Calculated properties

With GGA-PBE, we obtain for TiTaSi$_4$ (space group Pm, No. 6) (remark: doubtful: it includes the strain energy of another functional's geometry) an energy relative to the P21/m order with 67% unlike pairs of -0.037 meV/atom.